Crystal & Case & Method & Remark & Initial-state O 1s core-level shift (CLS) from the mean O binding energy in the defect-free film [eV] & Initial-state O 1s core-level binding energy shift relative to the same atom in the defect-free structure [eV] \\
\hline
amorphous InGaZnO4 & O atom (bonded to 2 In and 2 Zn; 3.88 Å from the defect) at interstitial H (charge +1; as a hydroxyl; nearest metals In at 2.6 Å, In at 2.6 Å, In at 2.8 Å, Ga at 3.3 Å and In at 3.3 Å) & r²SCAN & not checked against measurements; a learned potential made the glass; without the cell's charged background, about 0.2 eV higher per unit of positive charge; with the core hole its sign may differ & 0.78 & 0.19 \\